First-principles data

r2SCAN gives shandite Sn$_{2}$Co$_{3}$S$_{2}$ (remark: doubtful: it includes the strain energy of another functional's geometry) a formation energy of -0.30 eV/atom.

MACE-MPA-0 (machine-learned potential) gives Mg$_{2}$GeZn$_{2}$O$_{5}$ (#160) a formation energy of -1.88 eV/atom.

r2SCAN gives ordered WSe$_{1.5}$Te$_{0.5}$ (#156) (remark: doubtful: it includes the strain energy of another functional's geometry) a formation energy of -0.45 eV/atom.

PBE predicts that C$_{3}$Si$_{2}$ (#160) (remark: doubtful: it includes the strain energy of another functional's geometry) has a formation energy of 0.20 eV/atom.

PET-MAD-S 1.6 (machine-learned potential) gives Hg2SSe (P3m1) a formation energy of -0.23 eV/atom.

PBE+U predicts that Na$_{2}$CrMnO$_{4}$ (sodium chromium manganese oxide) (#15) has a formation energy of -2.11 eV/atom.

PBE predicts that ordered CdSe$_{0.5}$Te$_{0.5}$ (#156) has a formation energy of -0.52 eV/atom.

MACE-MPA-0 (machine-learned potential) gives PtCoNiSi6 (No. 107) a formation energy of -0.42 eV/atom.

MACE-MPA-0 (machine-learned potential) gives intermetallic PdAu (#227) a formation energy of -0.06 eV/atom.

r2SCAN predicts that intermetallic GaBi (#221) (remark: doubtful: it includes the strain energy of another functional's geometry) has a formation energy of 0.25 eV/atom.

LDA predicts that Hf$_{2}$Pt$_{3}$Se$_{10}$ (hafnium platinum selenide) (#164) (remark: doubtful: it includes the strain energy of another functional's geometry) has a formation energy of -0.77 eV/atom.

rev-vdW-DF2 gives CuVP2S6 (C2) a formation energy of -0.48 eV/atom.